Simulation summary

Compound & Case & Theory & Remark & Reaction barrier with respect to the adsorbed reactant [eV] \\
\hline
hydroxylated α-cristobalite SiO2(101) with 4.9 single silanols per nm² & etch step (*O)3Si(OH) + HF(g) + NH3(g) → (*O)2SiF(OH) + *OH + NH3(g) (HF breaking the Si-O back bond, with NH3 as the proton's relay), 1.63 nm² cell & ωB97M-V//r2SCAN+rVV10 & r2SCAN+rVV10 missed its lab check on barriers; a barrierless path may exist; a higher saddle may lie on the way; other bonds change too; the saddle covers only a later part of the step & 1.02 \\